Computed values

- Ti2LaKO6 in Amm2, #38, substitutional N impurity at the O site (site 3 of 3), substituted fraction x = 1/18: PBE (remark: doubtful) largest local magnetic moment (spin contribution) 0.533 Bohr magnetons
- PbBrI in P3m1, #156, 2D sheet, 1 ML: WC (remark: doubtful) electron affinity 3.9 eV
- PdPtGe2 in Pmn21, #31: r2SCAN density of electronic states g(E) within roughly 0.4 eV on either side of the Fermi level 0.267 states/eV per atom
- ReMoWTiS8 in Pmm2, #25: r2SCAN calculated electronic band gap 0.0 eV
- SnIn (110) surface in P4/mmm, #123, slab thickness = 4.7 Å: PBE surface energy 0.4 J/m²
- Mg2SnSiN4 in I-4: PBE frequency of the lowest Γ-point optical mode (negative values denote imaginary frequencies) 223.9 cm⁻¹
- Li2PdO2 in Immm: HSE06@PBE calculated electronic band gap 3.0 eV
- Sr2Br2ClI in P3m1, #156: LDA mean atomic volume 43 Å3/atom
- SnZn2SiO6 in P21/c, #14, substitutional Ga impurity at the Si site, substituted fraction x = 1/4: PBEsol total magnetization of the cell 0.978 Bohr magnetons, largest local magnetic moment (spin contribution) 0.071 Bohr magnetons
- PtTe in R-3m, #166, substitutional Ga impurity at the Pt site, substituted fraction x = 1/14: PBE (remark: doubtful: it includes the strain energy of another functional's geometry) substitutional energy 0.4 eV
- TaNbSe8 in P422: PET-OMat-S (machine-learned potential) formation enthalpy -0.5 eV per atom
- AlKF4, (100)-oriented slab, thickness t ≈ 7 Å (ordered-cell indices), H substitution at the outermost F sites: PBE electron affinity 1.6 eV
- Zr2HfN3 in P-3m1, #164: PET-OMat-S (machine-learned potential) (remark: without LO-TO splitting) highest phonon wavenumber at q = 0 (without LO–TO splitting) 509 cm⁻¹
- Ta4N4SeS3 in I4mm, #107, neutral S vacancy (next to 4 N, 4 S and 5 Ta), calculated in a cell of 24 atoms: PBEsol average displacement of first-nearest-neighbor atoms away from the defect site -0.060 Å, largest displacement magnitude among host-lattice atoms 0.217 Å
- 3R-GaSe, 2D sheet, number of layers: 2: LDA IP 5.7 eV; vs lab value: GaSe (phase not stated): ionisation energy 5.4 eV
- NiFeB (110) surface in Fmmm, #69, slab thickness = 3.6 Å: r2SCAN density of electronic states g(E) within roughly 0.2 eV on either side of the Fermi level 0.661 states/eV per atom, spin polarization near the Fermi level -49.47 %, largest local magnetic moment (spin contribution) 2.916 Bohr magnetons